Calculated properties

Σ5 (310)[001] symmetric tilt GB in CsCl-type RuAl with Ta on Ru sites, areal solute density 1.18 atoms/nm² by DFT-PBEsol (remark: not checked against measurements) => lowest segregation energy relative to the same kind of site in bulk RuAl (negative if bound) -1.44 eV